Relaxed structures from a DFT study of an ordered monolayer of the carboxylic acid C5H10O2 (R-COOH → RCOO* + H*, R = butyl, H* on a surface anion) on bare rutile GeO2(110)

They can include metastable forms, forms that only their symmetry keeps from distorting, and reference structures, such as a clean host or a free molecule. Many lattices were held, and may come from another functional. Learned potentials proposed many of the starting structures, and made any amorphous part.

A slab (5 C, 16 Ge, 10 H and 34 O atoms), relaxed in rev-vdW-DF2 with the first 24 atoms held:
65
Lattice="-5.9684 3.3609 0 -4.6508 -3.3609 0 0 0 36" pbc="T T F"
O -6.474 -0.84 1
O -4.149 0.84 1
Ge -5.311 0 2.067
Ge -2.986 1.681 2.067
O -4.167 -1.585 2.162
O -8.781 -0.097 2.163
O -1.841 0.096 2.162
O -6.456 1.584 2.163
Ge -2.327 -1.681 2.459
Ge -0.002 0 2.459
O -6.474 -0.841 3.44
O -4.149 0.84 3.44
O -2.328 -1.681 4.256
O -0.002 0 4.256
Ge -6.475 -0.841 5.282
Ge -4.149 0.84 5.282
O -4.598 -0.989 5.391
O -8.351 -0.693 5.39
O -2.272 0.692 5.391
O -6.026 0.988 5.39
Ge -3.49 -2.521 5.512
Ge -1.165 -0.841 5.512
O -2.328 -1.681 6.677
O -0.002 -0.001 6.677
O -6.479 -0.84 7.3
O -4.14 0.829 7.299
Ge -5.31 -0.002 8.506
Ge -2.987 1.676 8.522
O -4.2 -1.552 8.583
O -8.754 -0.148 8.569
O -1.866 0.141 8.582
O -6.422 1.545 8.567
Ge -8.294 1.677 8.615
Ge -5.968 3.356 8.654
O -6.468 -0.822 9.768
O -4.163 0.827 9.771
O -8.284 1.664 10.478
O -5.957 3.341 10.575
O -2.263 0.685 11.625
Ge -6.489 -0.845 11.669
O -8.354 -0.702 11.671
Ge -4.127 0.828 11.688
O -4.624 -0.979 11.812
Ge -9.415 0.865 11.775
O -5.994 0.965 11.839
Ge -7.163 2.478 11.783
O -2.332 -1.678 12.963
O -10.613 -0.002 13.063
H -5.116 -2.68 13.596
O -6.637 -1.115 13.674
O -3.937 1.023 13.678
C -7.663 -1.659 14.247
H -6.394 0.876 15.021
H -8.882 0.412 15.271
H -2.064 -0.64 15.363
C -7.799 -1.425 15.727
C -8.138 0.056 16.007
C -6.924 0.984 15.98
H -0.503 -0.243 16.143
H -3.932 1.267 16.106
H -6.846 -1.677 16.219
C -1.371 -0.923 16.171
H -6.219 0.674 16.776
H -8.621 0.107 17
H -1.889 -0.77 17.134

A slab (5 C, 16 Ge, 10 H and 34 O atoms), relaxed in rev-vdW-DF2 with the first 24 atoms held:
65
Lattice="4.6508 3.3609 0 -3.643 5.0413 0 0 0 36" pbc="T T F"
O 0.502 4.201 1
O 2.828 5.882 1
Ge -0.661 3.361 2.067
Ge 1.665 5.041 2.067
O 0.484 1.776 2.162
O 2.809 3.457 2.162
O -1.805 4.944 2.163
O 0.52 6.625 2.163
Ge 2.324 1.68 2.459
Ge 4.649 3.361 2.459
O 0.502 4.2 3.44
O 2.827 5.881 3.44
O 2.323 1.68 4.256
O 4.649 3.361 4.256
Ge 0.501 4.2 5.282
Ge 2.827 5.881 5.282
O 0.053 2.372 5.391
O 2.378 4.053 5.391
O -1.375 4.349 5.39
O 0.95 6.029 5.39
Ge 1.161 0.84 5.512
Ge 3.486 2.52 5.512
O 2.323 1.68 6.677
O 4.649 3.36 6.677
O 0.511 4.195 7.296
O 2.827 5.871 7.303
Ge -0.66 3.358 8.503
O -1.769 4.903 8.549
Ge 1.666 5.037 8.525
O 0.459 1.817 8.576
O 2.778 3.49 8.596
Ge -3.638 5.036 8.617
O 0.547 6.576 8.576
Ge -1.32 6.713 8.653
O -1.815 2.543 9.778
O 0.481 4.194 9.762
O -3.603 5.018 10.48
O -1.326 6.679 10.574
O 2.389 4.042 11.595
Ge 0.524 4.192 11.658
Ge 2.826 5.87 11.699
O 0.943 6.004 11.686
O 0.053 2.387 11.813
Ge -2.516 5.827 11.81
Ge -0.115 7.573 11.75
O -1.332 4.322 11.866
O 4.619 3.34 12.961
O -1.313 6.718 13.062
H 1.826 2.344 13.585
O 0.887 4.216 13.691
O 2.638 5.709 13.668
C 1.811 4.924 14.252
H -0.034 1.844 14.992
H -2.453 4.734 15.327
H 3.308 3.048 15.363
C 1.986 4.751 15.739
C -0.085 1.333 15.967
C 3.253 3.912 16.05
H 1.085 4.26 16.132
C -2.509 5.469 16.147
H -1.57 6.046 16.137
H 2.082 5.748 16.199
H -0.094 2.126 16.74
H 3.136 3.496 17.067
H -2.554 4.926 17.107
